Formula & Space group & System & Theory & Remark & Result \\
\hline
Ag(001)/α-silicon nitride-structured Si$_3$N$_4$(10$\bar{1}$0) & - & - & r²SCAN+rVV10 & this method failed its lab check & ideal work of separation (W$_{sep}$) 1.09 J/m²; work of adhesion (capped at twice the metal surface energy) 1.09 J/m²; wetting angle θ 99 ° \\
P21/c Bi2O3(010) on P63/mmc InGaO3(0001) & - & - & r²SCAN+rVV10 with HSE06 band edges & this method missed its lab check & band offset CBM(film) − CBM(substrate) 1.61 eV \\
cadmium selenide (CdSe) & #160 & hole transport & r²SCAN+SOC & The undoped crystal's own electrons and holes change the coefficient by 10 μV/K or more up to 10¹⁸ per cm³ at 900 K, and the second set's often at heavier doping and lower temperature too. Those values hang on the gap, and on giving electrons and holes the same relaxation time. r2SCAN usually makes a gap too narrow. HSE06 gives these bands a gap of 1.44 eV & largest ratio of power factor to scattering time at 600 K with a thermopower of at least 100 μV/K in magnitude 16 ×10¹⁰ W/(m K² s) \\
AuZn2Sn & Cm & 197Au Mössbauer spectrum & r2SCAN & - & Mössbauer quadrupole splitting of gold -1.44 mm/s; V$_{zz}$(Au) -12.1 ×10²¹ V/m²; Au quadrupolar asymmetry parameter η$_Q$ 0.88 \\
Mn$_2$Fe$_5$Al & #139 & - & r2SCAN & - & bandwidth of hyperbolic dispersion 0.00 eV \\
Ag$_3$Sn(100) on TaN(10$\bar{1}$0) (P$\bar{6}$2m) & - & - & r²SCAN+rVV10 & - & separation work 2.30 J/m²; minimum distance across the interface d$_{min}$ 2.87 Å; Φ(film) − Φ(substrate) -0.01 eV \\
Ba8Rh2Pd & C2/m & - & r2SCAN & - & ρ × λ (worst axis) 44.3 ×10⁻¹⁶ Ω m²; spin polarisation of the current 4 % \\
FeRuRh$_2$Ir$_4$ & #123 & - & r2SCAN & - & Fe quadrupolar asymmetry parameter η$_Q$ 0.56; V$_{zz}$(Ru) -0.98 ×10²¹ V/m²; Ru quadrupolar asymmetry parameter η$_Q$ 0.31; magnitude of the Ru quadrupole coupling constant 10.8 MHz; highest-frequency Ru NQR line 3.19 MHz \\